DFT results

Co-Cd-Al compound Co3Cd3Al7 in P6_3/mmc, hexagonal / DFT (PBE) / largest spin moment on one atom 0.260 μB
cubic Li2S / DFT (PBEsol) / density 1.688 g/cm³ / mean distance to the nearest neighbour 2.449 Å / lattice constant a 5.655 Å / mean distance from the S site to its 8 nearest neighbours 2.449 Å [observed: density = 1.64 g/cm³, a = 5.71 Å (fluorite, X-ray diffraction)]
HfO8SiSn2 in Pmmm, orthorhombic / DFT (PBEsol) / mean electron effective mass 0.28 electron masses
ordered Ge0.5Si0.5O2 in Cc, monoclinic, (100) plane strained biaxially by +1% / revTPSS / energy relative to the unstrained cell -0.081 meV/atom / mean in-plane stress, positive in tension 0.255 GPa
GeO8Zr3 in Pmmm, orthorhombic / DFT (PBEsol) / theoretical smallest direct gap 1.120 eV
ordered Ga0.25Sc0.75N in Pmmm, orthorhombic / hybrid DFT (HSE06) / theoretical smallest direct gap 1.569 eV
ordered InTe0.5Se0.5 in P-6m2, hexagonal, (0001) plane strained biaxially by +4.5% / DFT-LDA / volume 33.1 Å³ per atom
Zr2Se3Te in Cm, -0.5% biaxial strain in the (100) plane / DFT-LDA / energy relative to the unstrained cell 0.511 meV/atom / mean in-plane stress, positive in tension -0.593 GPa